Computed values

Task: estimate the r2SCAN+rVV10 result for the reaction O-AlMe2* + H2O → O-AlMe(OH)* + CH4 (co-reactant's ligand exchange; following O-H* + AlMe3 → O-AlMe2* + CH4; the grafted Al is bonded to one O and one OH of the surface) on OH-terminated amorphous HfO2 (6.7 OH/nm²) (1.19 nm² cell) (remark: one patch of a glass that a learned potential made).
Answer: ZPE shift of the forward reaction barrier, from the adsorbed state -0.01 eV, ZPE correction to the transition state energy, referenced to the separated reactants 0.11 eV and change in zero-point energy on adsorption, before reaction 0.13 eV

Task: estimate the optB88-vdW on rev-vdW-DF2 geometries result for an ordered monolayer of the carboxylic acid C9H18O2 (R-COOH → RCOO* + ½ H2, R = octyl) on bare WC(0001), ending in W (3.9 molecules per nm², 2 per cell) (remark: this kind of calculation missed its lab check; such changes were mostly too negative; noisy by about 0.05 eV; a carboxylate has bent over, and binds through its carbon too).
Answer: coating-induced work function change -1.32 eV

Task: estimate the LAK ΔSCF on r2SCAN geometries result for an added Y atom (bonded to 6 O at 2.16 to 2.33 Å and 1 Mo at 3.56 Å; 3.0 Å into the monoclinic HfO2(010) from the electrode's outer plane) at Y on Hf's site (3.0 Å into the monoclinic HfO2(010) from the electrode's outer plane) in a stack of m-HfO2(010) between two Mo(110) contacts (5.6 extra O/nm²) (remark: atoms' shifts narrowly missed their lab check; one small model of the interface; atoms move off their sites; the oxide's binding energies are probably too high).
Answer: Y 3d chemical shift with respect to YF3 vapour (solid's binding energy from the Fermi level, vapour's from the vacuum level) -8.71 eV

Task: estimate the r²SCAN result for substitutional tin adjacent to a carbon interstitial in carbon (C) (space group Fd-3m) (in its lowest form at each charge) (remark: depends on the cell's size).
Answer: algebraically smallest eigenvalue of P_ij, the elastic dipole tensor, in the +1 charge state with E_F at the valence-band edge (positive if the crystal expands) 53.2 eV, median eigenvalue of P_ij for q = +1 and E_F = E_v (positive = lattice expansion) 65.1 eV and largest elastic dipole eigenvalue at charge +1, Fermi energy at the valence-band maximum (positive if the lattice expands) 109.0 eV

Q: What does r2SCAN molecular dynamics give for the recoil ejection of N from the surface of initially clean Cu(111) with 9.1 N atoms added per nm² (kick along the outward normal to the N atom, which has 3 N-Cu bonds to the surface and is outermost, 0.66 nm² cell at 0 K) (remark: this method missed its lab check on differences between elements' cohesive energies; from the kinematics of one elastic head-on hit from behind, so not a sputtering threshold)?
A: The lowest helium ion kinetic energy that can impart the threshold recoil is 8.10 eV, the lowest neon ion kinetic energy that can impart the threshold recoil is 5.79 eV, the lowest argon ion kinetic energy that can impart the threshold recoil is 7.28 eV, the lowest krypton ion kinetic energy that can impart the threshold recoil is 11.4 eV, the lowest xenon ion kinetic energy that can impart the threshold recoil is 16.1 eV and the incident e⁻ energy at the onset of ejection by direct momentum transfer is 34.6 keV.

Task: estimate the r²SCAN result for diffusion of magnesium along the Σ5 (310)[001] symmetrical tilt grain boundary in body-centered cubic molybdenum (remark: this method missed its lab check).
Answer: segregation energy from the Mo lattice interior, most stable bulk site as reference (negative = stable segregation) -0.23 eV

Q: What does r2SCAN on HSE06 geometries give for an aluminum atom occupying a silicon lattice site adjacent to a silicon antisite on the hafnium site in hafnium silicate (HfSiO4) (space group I41/amd) (charge 0, spin 1/2, about C1 symmetry, nucleus: O with 1 Si at 1.63 Å and 2 Hf at 2.13 to 2.24 Å, 4.92 Å from the atom with the most spin) (remark: a lower, rearranged state exists)?
A: The N↑ − N↓ in the atom's Voronoi cell is 0.022 electrons.

Task: estimate the r2SCAN+rVV10 result for a shorted capacitor of polar (Pca21) ZrO2 (001) between Cr(110) electrodes (8 cation planes thick, bcc Cr strained to fit the film, abrupt single-domain model, polarization counted from cubic fluorite, at the interface that the polarization points toward) (remark: not checked against measurements).
Answer: interlayer spacing between the last cation layer of the film and the first electrode layer 2.42 Å, interface-plane rumpling on the electrode side 0.53 Å, Bader charge per unit area of the electrode half nearer the interface 1.31 e/nm², mean O Bader charge (outermost O sites of the film) -1.32 e and maximum height of the film's O atoms above its outermost cation plane 0.96 Å

Task: estimate the HSE result for a silver atom occupying a zinc lattice site adjacent to a tin atom occupying a zinc lattice site in wurtzite zinc oxide (charge +2, spin 1/2, about C1 symmetry, nucleus: Sn with 5 O at 1.96 to 2.15 Å, part of the defect, 3.24 Å from the atom with the most spin) (remark: the isotropic part lacks core polarization).
Answer: smallest-magnitude ¹¹⁹Sn A-tensor principal component 26.0 MHz, ¹¹⁹Sn hyperfine A-tensor eigenvalue with the second-largest absolute value 26.1 MHz and largest-magnitude principal value of the ¹¹⁹Sn hyperfine tensor 27.9 MHz

Task: estimate the r2SCAN+rVV10 on r2SCAN geometries result for cleavage on the (11-20) plane of MoP (space group P-6m2) (WC-type structure, cut between atomic planes 1.62 Å apart, with Mo and P outermost on both sides) (remark: not checked against measurements; r2SCAN probably overstates the clean faces' magnetism; may depend on the slab's thickness).
Answer: relaxed cleavage energy (sum over both faces, 1×1 cell) 5.71 J/m^2

Task: estimate the binary-encounter-Bethe (BEB) theory on G0W0 levels//ωB97X-D3(BJ) result for gaseous MgF2 (name: magnesium difluoride) (remark: not checked against measurements).
Answer: electron-impact TICS at 200 eV 4.22 Å², electron-impact TICS at 500 eV 2.72 Å² and electron-impact TICS at 1000 eV 1.71 Å²

Q: What does LDA + Kubo-Greenwood on PBEsol geometries give for Zr randomly substituted for Sc in scandium trialuminide (Al3Sc) (space group Pm-3m) (12.0 per 100 lattice sites, or 48% of the Sc sites, atoms at rest, averaged over directions) (remark: the extrapolation to zero broadening is over 20% unsure)?
A: The residual electrical resistivity is 9.8 micro-ohm cm and the residual resistivity per unit defect concentration is 0.82 μΩ cm per % of sites.